Relaxed structures from a DFT study of interstitial Na at the Si core of the Lomer edge dislocation in SiC (F-43m)

They can include metastable forms and reference structures, such as a clean host or a free molecule. Learned potentials proposed many of the starting structures, and made any amorphous part.

The defect in the dipole's cell (C280NaSi280, charge +3), relaxed in r2SCAN:
561
Lattice="15.3561 -15.482 -1.5404 15.3562 15.482 1.5401 0 0 12.3218" pbc="T T T"
Si 15.305 -13.822 0.002
C 13.907 -12.654 0.001
C 16.95 -12.724 0.001
Si 15.747 -9.397 0.001
Si 18.824 -9.434 0.002
Si 12.739 -9.322 0.001
Si 9.729 -9.209 0.001
C 14.275 -8.266 0
C 17.311 -8.301 0
C 20.426 -8.343 0.002
C 8.187 -8.195 0.001
C 11.271 -8.209 0
Si 6.644 -5.169 0.001
Si 9.728 -5.169 0
Si 12.74 -5.08 0
Si 15.735 -4.992 -0.001
Si 18.822 -4.947 0
Si 21.967 -4.876 0
Si 25.121 -4.877 0.001
C 8.187 -4.183 0
C 5.171 -4.066 0.001
C 11.203 -4.066 0
C 14.168 -3.908 -0.001
C 17.216 -3.858 -0.001
C 20.34 -3.787 -0.001
C 26.747 -3.788 0.001
C 23.544 -3.689 0
Si 6.985 -1.155 0.001
Si 9.386 -1.154 0.001
Si 4.152 -0.699 0.002
Si 12.218 -0.696 -0.001
Si 1.115 -0.589 0.002
Si 15.256 -0.587 -0.001
Si 18.356 -0.518 -0.001
Si 28.73 -0.519 0.002
Si 21.548 -0.368 -0.001
Si 25.541 -0.368 0.002
C 15.061 -14.907 1.542
Si 14.073 -11.566 1.542
Si 17.119 -11.63 1.542
C 18.753 -10.554 1.542
C 15.66 -10.49 1.541
C 12.674 -10.377 1.54
Si 8.186 -7.185 1.541
Si 11.274 -7.19 1.541
Si 14.29 -7.2 1.541
Si 17.326 -7.191 1.541
Si 20.434 -7.196 1.542
Si 23.544 -7.199 1.542
C 6.638 -6.179 1.542
C 9.735 -6.179 1.542
C 12.781 -6.121 1.541
C 15.788 -6.082 1.54
C 18.866 -6.07 1.541
C 21.988 -6.03 1.541
Si 11.14 -3.04 1.55
Si 14.047 -2.829 1.541
Si 17.099 -2.761 1.539
Si 20.257 -2.667 1.539
Si 26.831 -2.667 1.542
Si 23.545 -2.537 1.54
C 3.922 -1.768 1.546
C 12.45 -1.766 1.543
C 15.468 -1.67 1.54
C 18.561 -1.61 1.539
C 28.525 -1.611 1.542
C 21.772 -1.477 1.54
C 25.315 -1.477 1.541
Si 3.017 1.595 1.544
Si 13.355 1.597 1.542
Si 16.424 1.661 1.539
Si 19.44 1.754 1.539
Si 27.647 1.754 1.542
Si 22.256 2.078 1.539
Si 24.833 2.079 1.542
C 4.73 2.668 1.543
C 11.644 2.668 1.543
C 14.78 2.757 1.54
C 17.824 2.828 1.54
C 20.708 3.044 1.54
C 26.381 3.044 1.541
C 23.544 3.321 1.541
Si 6.615 5.968 1.547
Si 9.761 5.968 1.547
Si 12.906 6.048 1.543
Si 15.983 6.086 1.541
Si 18.992 6.16 1.54
Si 22.001 6.274 1.54
C 8.188 7.12 1.542
C 11.305 7.139 1.543
C 14.42 7.18 1.542
C 17.455 7.215 1.542
C 20.46 7.273 1.541
Si 18.988 10.402 1.542
Si 12.909 10.535 1.542
Si 15.994 10.49 1.542
C 14.514 11.623 1.542
C 17.562 11.573 1.542
Si 8.186 -3.202 1.554
Si 5.232 -3.04 1.551
C 6.761 -2.083 1.562
C 9.612 -2.082 1.562
Si 6.112 1.435 1.584
Si 10.256 1.439 1.584
C 8.193 2.519 1.572
Si 15.313 -13.822 3.082
C 13.912 -12.655 3.081
C 16.965 -12.726 3.081
Si 15.749 -9.397 3.081
Si 18.826 -9.435 3.083
Si 12.739 -9.323 3.082
Si 9.729 -9.21 3.081
C 14.276 -8.267 3.081
C 17.311 -8.302 3.081
C 20.428 -8.345 3.083
C 8.187 -8.196 3.081
C 11.271 -8.21 3.081
Si 6.644 -5.171 3.086
Si 9.728 -5.171 3.086
Si 12.74 -5.081 3.084
Si 15.735 -4.991 3.08
Si 18.821 -4.946 3.08
Si 21.967 -4.876 3.081
Si 25.121 -4.876 3.082
C 8.187 -4.19 3.091
C 5.17 -4.07 3.09
C 11.203 -4.069 3.088
C 14.167 -3.908 3.081
C 17.216 -3.858 3.08
C 20.34 -3.787 3.08
C 26.747 -3.787 3.082
C 23.544 -3.688 3.081
Si 7.03 -1.042 3.082
Si 9.341 -1.041 3.082
Si 4.157 -0.689 3.09
Si 12.213 -0.687 3.087
Si 1.118 -0.586 3.084
Si 15.254 -0.585 3.08
Si 18.355 -0.517 3.079
Si 28.731 -0.518 3.083
Si 21.547 -0.367 3.08
Si 25.541 -0.367 3.082
C 5.871 0.364 3.096
C 10.501 0.365 3.095
C 2.788 0.512 3.083
C 13.585 0.513 3.081
C 16.669 0.576 3.08
C 19.764 0.672 3.08
C 27.323 0.672 3.082
C 22.73 1.067 3.08
C 24.358 1.067 3.082
Si 8.188 3.622 3.105
Si 4.897 3.776 3.091
Si 11.477 3.777 3.09
Si 14.611 3.853 3.082
Si 17.657 3.916 3.08
Si 20.609 4.095 3.08
Si 26.479 4.095 3.082
Si 23.544 4.284 3.081
C 6.588 4.799 3.086
C 9.788 4.8 3.087
C 12.978 4.928 3.083
C 16.071 4.992 3.082
C 19.057 5.104 3.081
C 22.014 5.268 3.081
C 25.074 5.268 3.081
Si 11.298 8.287 3.084
Si 14.405 8.291 3.083
Si 17.44 8.283 3.082
Si 20.455 8.292 3.082
C 12.865 9.411 3.083
C 15.942 9.399 3.083
C 18.949 9.36 3.083
C 9.743 9.452 3.082
Si 14.631 12.721 3.083
Si 17.68 12.652 3.083
C 16.261 13.811 3.083
C 15.065 -14.906 4.622
Si 14.075 -11.567 4.622
Si 17.124 -11.631 4.622
C 18.758 -10.558 4.621
C 15.663 -10.491 4.621
C 12.676 -10.378 4.621
Si 8.186 -7.187 4.623
Si 11.275 -7.192 4.623
Si 14.29 -7.2 4.622
Si 17.326 -7.191 4.62
Si 20.434 -7.196 4.621
Si 23.544 -7.2 4.621
C 6.638 -6.182 4.625
C 9.736 -6.182 4.624
C 12.781 -6.123 4.623
C 15.788 -6.082 4.62
C 18.866 -6.07 4.62
C 21.988 -6.03 4.621
Si 8.186 -3.177 4.624
Si 5.246 -3.021 4.624
Si 11.125 -3.02 4.622
Si 14.043 -2.826 4.622
Si 17.097 -2.76 4.62
Si 20.256 -2.666 4.62
Si 26.832 -2.666 4.622
Si 23.545 -2.537 4.621
C 6.769 -2.05 4.62
C 9.604 -2.049 4.62
C 3.924 -1.763 4.626
C 12.449 -1.762 4.624
C 15.466 -1.669 4.62
C 18.56 -1.609 4.62
C 28.527 -1.61 4.623
C 21.771 -1.476 4.62
C 25.316 -1.477 4.622
Si 6.232 1.442 4.628
Si 10.14 1.444 4.628
Si 3.045 1.599 4.623
Si 13.328 1.6 4.621
Si 16.416 1.661 4.62
Si 19.438 1.754 4.619
Si 27.65 1.754 4.623
Si 22.256 2.078 4.619
Si 24.833 2.079 4.622
C 8.188 2.418 4.621
C 4.776 2.658 4.622
C 11.598 2.658 4.621
C 14.766 2.756 4.621
C 17.819 2.827 4.621
C 20.706 3.043 4.621
C 26.382 3.044 4.621
C 23.544 3.32 4.621
Si 6.618 5.96 4.625
Si 9.758 5.96 4.625
Si 12.905 6.047 4.623
Si 15.982 6.085 4.622
Si 18.991 6.159 4.621
Si 22.001 6.273 4.621
C 8.188 7.117 4.622
C 11.303 7.137 4.624
C 14.419 7.179 4.623
C 17.455 7.214 4.623
C 20.459 7.272 4.622
Si 18.988 10.402 4.626
Si 12.91 10.536 4.623
Si 15.995 10.49 4.623
C 14.515 11.623 4.623
C 17.562 11.573 4.624
Si 15.313 -13.822 6.163
C 13.912 -12.655 6.162
C 16.965 -12.726 6.162
Si 15.749 -9.398 6.161
Si 18.826 -9.435 6.159
Si 12.74 -9.324 6.162
Si 9.729 -9.211 6.162
C 14.277 -8.268 6.16
C 17.312 -8.302 6.16
C 20.428 -8.345 6.159
C 8.187 -8.199 6.161
C 11.272 -8.212 6.161
Si 6.647 -5.165 6.161
Si 9.726 -5.165 6.161
Si 12.736 -5.076 6.16
Si 15.734 -4.991 6.16
Si 18.821 -4.946 6.16
Si 21.967 -4.876 6.16
Si 25.121 -4.876 6.161
C 8.187 -4.179 6.161
C 5.176 -4.061 6.162
C 11.197 -4.06 6.161
C 14.166 -3.907 6.16
C 17.215 -3.858 6.16
C 20.339 -3.787 6.16
C 26.748 -3.787 6.162
C 23.544 -3.688 6.161
Si 7.035 -1.04 6.161
Si 9.337 -1.04 6.162
Si 4.174 -0.678 6.162
Si 12.197 -0.677 6.16
Si 1.124 -0.584 6.163
Si 15.248 -0.583 6.16
Si 18.353 -0.517 6.16
Si 28.733 -0.517 6.163
Si 21.547 -0.367 6.16
Si 25.542 -0.367 6.163
C 5.898 0.378 6.162
C 10.475 0.379 6.161
C 2.797 0.516 6.162
C 13.576 0.516 6.161
C 16.665 0.577 6.16
C 19.762 0.673 6.16
C 27.325 0.672 6.162
C 22.73 1.067 6.16
C 24.358 1.067 6.162
Si 8.188 3.587 6.161
Si 4.906 3.769 6.162
Si 11.468 3.769 6.161
Si 14.606 3.852 6.161
Si 17.655 3.915 6.16
Si 20.608 4.094 6.16
Si 26.48 4.095 6.162
Si 23.544 4.283 6.161
C 6.595 4.789 6.161
C 9.78 4.789 6.161
C 12.973 4.923 6.161
C 16.068 4.99 6.162
C 19.056 5.103 6.162
C 22.013 5.267 6.161
C 25.075 5.267 6.161
Si 11.298 8.287 6.162
Si 14.405 8.291 6.162
Si 17.44 8.282 6.163
Si 20.454 8.291 6.163
C 12.865 9.412 6.162
C 15.942 9.399 6.163
C 18.949 9.359 6.165
C 9.743 9.452 6.162
Si 14.633 12.722 6.163
Si 17.685 12.655 6.165
C 16.263 13.812 6.163
C 15.061 -14.907 7.703
Si 14.073 -11.567 7.702
Si 17.119 -11.63 7.701
C 18.753 -10.554 7.7
C 15.661 -10.49 7.701
C 12.675 -10.378 7.701
Si 8.186 -7.187 7.7
Si 11.275 -7.192 7.7
Si 14.29 -7.2 7.7
Si 17.326 -7.191 7.7
Si 20.434 -7.196 7.699
Si 23.544 -7.199 7.699
C 6.638 -6.182 7.699
C 9.736 -6.182 7.698
C 12.781 -6.123 7.698
C 15.788 -6.082 7.7
C 18.866 -6.07 7.7
C 21.988 -6.03 7.7
Si 8.186 -3.177 7.699
Si 5.247 -3.021 7.7
Si 11.126 -3.02 7.699
Si 14.043 -2.826 7.698
Si 17.097 -2.76 7.699
Si 20.256 -2.666 7.7
Si 26.832 -2.667 7.702
Si 23.545 -2.537 7.701
C 6.769 -2.05 7.703
C 9.604 -2.049 7.702
C 3.924 -1.763 7.699
C 12.449 -1.762 7.697
C 15.466 -1.669 7.7
C 18.56 -1.609 7.7
C 28.527 -1.61 7.703
C 21.772 -1.477 7.701
C 25.316 -1.477 7.702
Si 6.232 1.442 7.695
Si 10.14 1.444 7.695
Si 3.045 1.599 7.702
Si 13.328 1.6 7.7
Si 16.416 1.661 7.7
Si 19.438 1.754 7.7
Si 27.65 1.754 7.703
Si 22.256 2.078 7.7
Si 24.833 2.079 7.703
C 8.188 2.418 7.702
C 4.776 2.658 7.702
C 11.598 2.658 7.701
C 14.766 2.756 7.701
C 17.819 2.827 7.701
C 20.706 3.044 7.701
C 26.382 3.044 7.702
C 23.544 3.32 7.702
Si 6.618 5.96 7.697
Si 9.758 5.96 7.697
Si 12.905 6.047 7.7
Si 15.981 6.084 7.701
Si 18.99 6.158 7.701
Si 22 6.271 7.701
C 8.188 7.118 7.7
C 11.303 7.137 7.7
C 14.419 7.179 7.702
C 17.454 7.213 7.702
C 20.459 7.27 7.702
Si 18.993 10.406 7.702
Si 12.91 10.536 7.702
Si 15.996 10.491 7.703
C 14.515 11.624 7.703
C 17.563 11.573 7.703
Si 15.305 -13.822 9.243
C 13.907 -12.654 9.242
C 16.95 -12.724 9.242
Si 15.747 -9.397 9.241
Si 18.824 -9.434 9.24
Si 12.739 -9.323 9.242
Si 9.729 -9.209 9.242
C 14.276 -8.266 9.24
C 17.311 -8.302 9.24
C 20.426 -8.343 9.239
C 8.187 -8.196 9.242
C 11.271 -8.21 9.241
Si 6.644 -5.171 9.237
Si 9.728 -5.171 9.237
Si 12.74 -5.081 9.237
Si 15.735 -4.992 9.24
Si 18.822 -4.947 9.24
Si 21.967 -4.876 9.241
Si 25.121 -4.876 9.241
C 8.187 -4.19 9.232
C 5.17 -4.07 9.235
C 11.203 -4.069 9.233
C 14.167 -3.908 9.239
C 17.216 -3.858 9.24
C 20.34 -3.787 9.24
C 26.747 -3.788 9.242
C 23.544 -3.689 9.241
Si 7.03 -1.042 9.241
Si 9.341 -1.041 9.241
Si 4.157 -0.689 9.235
Si 12.213 -0.687 9.233
Si 1.118 -0.586 9.242
Si 15.254 -0.585 9.239
Si 18.355 -0.517 9.24
Si 28.731 -0.518 9.243
Si 21.547 -0.367 9.24
Si 25.541 -0.367 9.243
C 5.871 0.364 9.227
C 10.501 0.365 9.227
C 2.788 0.512 9.242
C 13.585 0.513 9.24
C 16.669 0.576 9.241
C 19.764 0.672 9.241
C 27.323 0.672 9.243
C 22.73 1.067 9.241
C 24.358 1.067 9.243
Si 8.188 3.622 9.218
Si 4.897 3.776 9.232
Si 11.477 3.777 9.232
Si 14.611 3.852 9.24
Si 17.657 3.915 9.241
Si 20.609 4.095 9.241
Si 26.479 4.095 9.243
Si 23.544 4.284 9.242
C 6.588 4.8 9.236
C 9.788 4.8 9.236
C 12.978 4.927 9.24
C 16.07 4.991 9.242
C 19.057 5.104 9.242
C 22.013 5.268 9.242
C 25.074 5.267 9.242
Si 11.298 8.287 9.24
Si 14.405 8.291 9.242
Si 17.44 8.282 9.241
Si 20.454 8.291 9.24
C 12.865 9.411 9.242
C 15.942 9.399 9.243
C 18.949 9.359 9.24
C 9.743 9.452 9.241
Si 14.633 12.722 9.243
Si 17.685 12.655 9.241
C 16.263 13.812 9.242
Si 6.112 1.435 10.739
Si 10.256 1.439 10.739
C 15.06 -14.907 10.783
Si 14.071 -11.566 10.783
Si 17.115 -11.63 10.783
C 18.751 -10.553 10.782
C 15.659 -10.489 10.782
C 12.674 -10.377 10.782
Si 8.186 -7.185 10.782
Si 11.274 -7.19 10.781
Si 14.29 -7.2 10.781
Si 17.326 -7.191 10.781
Si 20.434 -7.196 10.781
Si 23.544 -7.199 10.782
C 6.638 -6.179 10.781
C 9.736 -6.179 10.781
C 12.781 -6.121 10.78
C 15.788 -6.082 10.78
C 18.866 -6.071 10.781
C 21.988 -6.03 10.781
Si 8.186 -3.202 10.769
Si 5.232 -3.04 10.773
Si 11.14 -3.04 10.772
Si 14.048 -2.829 10.779
Si 17.099 -2.761 10.78
Si 20.257 -2.667 10.78
Si 26.831 -2.667 10.783
Si 23.545 -2.537 10.782
C 6.761 -2.083 10.761
C 9.612 -2.083 10.761
C 3.922 -1.768 10.779
C 12.45 -1.766 10.777
C 15.468 -1.67 10.78
C 18.561 -1.61 10.78
C 28.525 -1.611 10.783
C 21.772 -1.477 10.781
C 25.315 -1.477 10.783
Si 3.017 1.595 10.781
Si 13.355 1.597 10.779
Si 16.424 1.66 10.78
Si 19.44 1.754 10.78
Si 27.647 1.754 10.784
Si 22.256 2.078 10.781
Si 24.833 2.079 10.784
C 8.192 2.52 10.751
C 4.73 2.668 10.78
C 11.644 2.668 10.779
C 14.78 2.757 10.782
C 17.824 2.827 10.782
C 20.708 3.044 10.782
C 26.381 3.044 10.783
C 23.544 3.32 10.782
Si 6.615 5.967 10.775
Si 9.761 5.968 10.775
Si 12.906 6.048 10.781
Si 15.983 6.086 10.782
Si 18.992 6.16 10.781
Si 22.001 6.273 10.781
C 8.188 7.12 10.781
C 11.305 7.139 10.78
C 14.42 7.18 10.782
C 17.455 7.215 10.783
C 20.46 7.273 10.782
Si 18.988 10.402 10.779
Si 12.909 10.535 10.782
Si 15.995 10.49 10.782
C 14.514 11.623 10.783
C 17.562 11.573 10.782
C 5.898 0.353 12.323
C 10.473 0.354 12.322
C 2.789 0.511 12.323
C 13.583 0.512 12.321
C 16.67 0.576 12.321
C 19.764 0.672 12.321
C 27.323 0.672 12.323
Na 8.185 1.019 12.321
C 22.73 1.067 12.321
C 24.358 1.066 12.323
Si 8.189 3.686 12.322
Si 4.891 3.776 12.323
Si 11.483 3.777 12.322
Si 14.615 3.853 12.322
Si 17.659 3.916 12.321
Si 20.61 4.095 12.321
Si 26.478 4.095 12.323
Si 23.544 4.284 12.322
C 6.581 4.813 12.322
C 9.795 4.814 12.322
C 12.98 4.928 12.322
C 16.072 4.993 12.323
C 19.058 5.105 12.323
C 22.014 5.269 12.322
C 25.074 5.268 12.323
Si 11.298 8.287 12.323
Si 14.405 8.291 12.323
Si 17.44 8.283 12.322
Si 20.455 8.292 12.322
C 12.865 9.411 12.323
C 15.942 9.399 12.323
C 18.949 9.36 12.322
C 9.743 9.451 12.322
Si 14.631 12.721 12.323
Si 17.68 12.652 12.322
C 16.261 13.811 12.323
